First-principles data

TiWCo5Pt (Pmm2) | HSE06 hybrid DFT | incompressibility: 278 GPa
HgBeGe2P4 (Fmm2, No. 42) | PET-MAD-S 1.6 (machine-learned potential) | atomic volume: 19.8 Å³ per atom
TaAl2N3O (Immm, No. 71) | HSE06 hybrid DFT | atomic volume: 11.9 Å³ per atom
RbCdCl2Br (P4/mmm) | DFT-LDA | incompressibility: 41 GPa